Computed values

Crystal & Space group & Functional & Result & expt. \\
\hline
ZrGeSi & Fdd2 & GGA-PBE & density 6.091 g/cm³; mean distance to the nearest neighbour 2.705 Å; lattice constant a 5.199 Å; lattice constant b 9.110 Å; lattice constant c 8.838 Å; mean distance from the Zr site to its 10 nearest neighbours 2.882 Å & - \\
tin(IV) oxide & P6_3/mmc & GGA-PBEsol & density 2.878 g/cm³; mean distance to the nearest neighbour 1.918 Å; lattice constant a 6.266 Å; lattice constant c 10.23 Å; mean distance from the Sn site to its 4 nearest neighbours 1.918 Å & SnO2 (P42/mnm): density = 6.99 g/cm³ \\
NaBaCeBiO6 & F-43m & GGA-PBEsol & density 6.380 g/cm³; mean distance to the nearest neighbour 2.291 Å; lattice constant a 8.574 Å; mean distance from the Bi site to its 6 nearest neighbours 2.093 Å & - \\
ZrWSi4 & P2 & r²SCAN & density 7.239 g/cm³; mean distance to the nearest neighbour 2.563 Å; lattice constant a 4.811 Å; lattice constant b 6.615 Å; lattice constant c 8.377 Å; β of the conventional cell 90.83 ° & - \\